compound  space group  theory  formation energy from the elements [eV per atom]
Ca4Sc3N5  Immm, #71  r2SCAN  -1.41
Cs2HgSiTe4  C2/c, #15  r²SCAN+rVV10  -0.69
CuAsTeSe  P21/m, #11  r2SCAN  -0.05
KNa2PO4  P-421c  r2SCAN  -2.35
BaHfS3  R-3  r2SCAN  -2.07
ZrRhCuSn  F-43m  r²SCAN+rVV10  -0.59
InRhTeO6  P42nm  HSE06  -1.14
LiTaCo2  Fm-3m, #225  r2SCAN  0.02
CaAlTiN3  Cc, #9  PBEsol  -1.45
HgBe4TeSe3  P3m1, #156  r2SCAN  -0.65
Ag3Sn2Ge3P6  I-43m, #217  r²SCAN+rVV10  -0.07
Ba2MnTiO6  Fm-3m  r²SCAN+U  -2.92
Be6Al6C3Se5S4  P2  r2SCAN  -0.83
Fe4CoGe2  R-3m, #166  r2SCAN  -0.01
Ba2ZnN2  I4/mmm, #139  HSE06  -0.42
RbNaMgBr3Cl  Pmc21, #26  r2SCAN  -1.90